## surface reaction CH₂CH_ads → CH₂_ads + CH_ads on RuAl(100), Al termination
optB88-vdW//rev-vdW-DF2 results
remark: not checked against measurements
ΔE_rxn (species adsorbed separately): 0.73 eV

## the reaction Al(CH3CH(CH2)CH3)2* + TiF4* → Al(CH3CH(CH2)CH3)2F* + TiF3* on Al-terminated Al3Ti(110)
rev-vdW-DF2 results
remark: this method puts whole depositions too far uphill
ΔE_rxn (species adsorbed separately): 0.49 eV

## decomposition of chemisorbed or physisorbed CH₃CH to surface-bound CH₂CH and H on N/Ti-terminated TiN(100)
r²SCAN+rVV10//rev-vdW-DF2 results
remark: not checked against measurements
ΔE_rxn (species adsorbed separately): 0.35 eV

## amorphous Al₂O₃ with 7.2 OH/nm², reaction O-H* + GeCl4 → O-GeCl3* + HCl, supercell area of 1.11 nm²
r²SCAN+rVV10 results
remark: not checked against measurements; one patch of a glass that a learned potential made; the slab has a lower form
adsorbed-product state energy with respect to the isolated reactants: -0.77 eV
ΔE_rxn (separated reactants → separated products): -0.35 eV
byproduct desorption energy, E_des: 0.42 eV

## CH₃CH₂CH₂CH(a) → CH₃CH₂CH₂C(a) + H(a) on the Ru(101̄1) facet
optB88-vdW//rev-vdW-DF2 results
remark: not checked against measurements
ΔE_rxn (species adsorbed separately): -0.89 eV

## Al(111) with 8.2 F/nm² on the terrace, etch step *AlF + *F → AlF2(g) (the Al is an adatom, and takes F from the terrace), cell area 1.10 nm²
RPBE//r²SCAN+rVV10 results
remark: not checked against measurements; other bonds change too; the initial surface has a lower form
ΔE_r for forming the adsorbed products, before they desorb: -1.73 eV

## breakup of surface-bound CNH into adsorbed NH and a C adatom on the (111) face of rhodium already carrying 4.0 carbon atoms per square nanometer, A = 1.01 nm²
RPBE//rev-vdW-DF2 results
remark: not checked against measurements; the layer rearranges into a higher form than its reference, and a lower one may exist
ΔE_rxn (species adsorbed separately): 0.56 eV

## the reaction CCH2CH2C* + O* → CCH2CHC* + OH* on Ir(111)
RPBE//rev-vdW-DF2 results
remark: not checked against measurements
ΔE_rxn (species adsorbed separately): 0.63 eV

## dissociation step *Si(CH₃)₃ → *Si(CH₃)₂ + *CH₃ on the (111) facet of Ni
optB88-vdW//rev-vdW-DF2 results
remark: not checked against measurements
ΔE_rxn (species adsorbed separately): -0.11 eV

## α-cristobalite SiO2(101) with 4.9 single silanols per nm², reaction O-H* + CoCp2 → O-Co(C5H5)* + CpH (first ligand exchange), 1.63 nm² cell
rev-vdW-DF2//r²SCAN+rVV10 results
remark: not checked against measurements; its electronic state is in doubt
ΔE_rxn from the separated reactants to the separated products: 1.47 eV
reaction energy at the most stable site found, from separated reactants to separated products: 1.16 eV
E_des (product): 1.64 eV

## bare Co(0001) slab, reaction CoCp2 → Co(C5H5)* + C5H5* (CoCp2 = bis(cyclopentadienyl)cobalt) at a full inhibitor layer of aniline (bound by aniline → C6H6N* + ½ H2; 2.0 per nm²), less one molecule per cell,, supercell area of 1.47 nm²
rev-vdW-DF2//r²SCAN+rVV10 results
remark: not checked against measurements
adsorbed-product state energy with respect to the isolated reactants: -1.96 eV

## amorphous Hf2Si2O5N2, reaction Hf-O + HF → Hf-F + H-O of one molecule with one Hf-O bond, mean over 2 typical bonds
PBE0-D3(BJ) on r²SCAN+rVV10 geometries results
remark: the same calculation in r2SCAN+rVV10 missed its lab check on reaction energies; a learned potential made the glass; the search is unsure in glasses with a metal; many such bonds gave no path; at some sites the attacked bond doesn't fully break
reaction energy relative to the gas-phase molecule and the pristine glass (negative = exothermic): -0.02 eV

## the reaction CH3CHCH3* → CH3CCH3* + H* on Ni/Si-terminated NiSi(111)
optB88-vdW//rev-vdW-DF2 results
remark: not checked against measurements
ΔE_rxn (species adsorbed separately): 0.42 eV

## decomposition of chemisorbed or physisorbed CH₃CH(CH₃)NCH to surface-bound CH₃CH(CH₂)NCH and H on Al/Co-terminated CoAl(110)
optB88-vdW//rev-vdW-DF2 results
remark: not checked against measurements
ΔE_rxn (species adsorbed separately): -0.02 eV

## amorphous Al2SiO5, reaction Si-O + H2O → Si-OH + H-O of one molecule with one Si-O bond, at one 1.61 Å bond picked as typical, with the attacked Si bonded to 4 O, and the leaving O to 2 Si at an angle of 144° to the bond
rev-vdW-DF2 on r²SCAN+rVV10 geometries results
remark: the same calculation in r2SCAN+rVV10 missed its lab check on reaction energies; a learned potential made the glass; the search is unsure in glasses with a metal
reaction energy relative to the gas-phase molecule and the pristine glass (negative = exothermic): 0.24 eV

## the reaction TiCl* + H* → Ti* + HCl* on Si-terminated C49-TiSi2(021) (axes a < c < b)
rev-vdW-DF2 results
remark: this method puts whole depositions too far uphill
ΔE_rxn (species adsorbed separately): 2.34 eV

## the reaction SiHOH* → SiOH* + H* on Si-terminated Mo5Si3(110)
RPBE//rev-vdW-DF2 results
remark: not checked against measurements
ΔE_rxn (species adsorbed separately): -0.28 eV

## reaction Rh(C2H4)2(Cp)* → Rh(C2H4)(Cp)* + C2H4* on Si-terminated MnP-type RhSi(011) (axes b < a < c)
RPBE//rev-vdW-DF2 results
remark: this method puts whole depositions too far uphill
ΔE_rxn (species adsorbed separately): -1.43 eV

## the reaction MoO2F2* → MoOF2* + O* on Mo(110)
rev-vdW-DF2 results
remark: this method puts whole depositions too far uphill
ΔE_rxn (species adsorbed separately): -0.38 eV

## non-crystalline Si₃N₄ with 4.3 surface NH₂ and 4.3 surface NH per square nanometer, reaction [C2H3O2]* + Ru(cymene)(chd) → [C2H3O2]Ru(cymene)* + chd (Ru(cymene)(chd) = (1,3-cyclohexadiene)(p-cymene)ruthenium) at a full inhibitor layer of acetic acid (bound by AcOH + NH2* → C2H3O2* + NH3; 4.3 per nm²), less one molecule per cell,, supercell area of 1.16 nm²
r²SCAN+rVV10 results
remark: not checked against measurements; its edge-sharing tetrahedra may be unusually reactive; one patch of a glass that a learned potential made; the slab has a lower form
ΔE_rxn (separated reactants → separated products): 1.37 eV

## adsorbate-free InN(101̄0), reaction Mg(C5H5)2(g) → MgC5H5* + C5H5* (dissociative adsorption; MgC5H5 goes to the N atom and C5H5 to the In atom) at two bonded surface atoms (bare In and bare N), surface supercell of 1.61 nm²
RPBE//r²SCAN+rVV10 results
remark: not checked against measurements
reaction energy relative to the separated reactants: -0.80 eV

## reaction Ni(Me-amd)* → Ni(CH3NC(CH3)NCH2)* + H* on Al/Ni-terminated NiAl(110), Me-amd: N,N'-dimethylacetamidinate
RPBE//rev-vdW-DF2 results
remark: this method puts whole depositions too far uphill
ΔE_rxn (species adsorbed separately): 0.66 eV

## CH₃OH(a) → CH₂OH(a) + H(a) on the Pt(111) facet
rev-vdW-DF2 results
remark: not checked against measurements
ΔE_rxn (species adsorbed separately): -0.27 eV

## adsorbate-free GaAs(110), reaction Te (adatom) + As (top layer) → Te (top layer) + As (adatom) (an adatom's exchange into the top layer), surface supercell of 1.35 nm²
RPBE//r²SCAN+rVV10 results
remark: not checked against measurements
energy of reaction: 0.09 eV